Within PBEsol, Ga2 Ti5 (space group Imma) is found to have a calculated density of 5.71 g/cm³, an E_hull (compound itself excluded from the hull) of 27 meV/atom and a DOS at the Fermi level of 1.16 per eV per atom.
Cd2 Cu4 Ga5 Na1 (space group P4/mbm) was studied in r2SCAN, where its calculated density equals 7.31 g/cm³, its E_hull (compound itself excluded from the hull) equals 99 meV/atom, its cohesive energy equals 2.78 eV/atom and its DOS at the Fermi level equals 0.26 per eV per atom.
Within LDA, Sc1 Te2 (space group P-3m1) is found to have a bulk modulus of 37 GPa.
Within r2SCAN, Al2 B2 Be1 (space group Cmmm) is found to have a volume per atom of 9.7 Å³ per atom.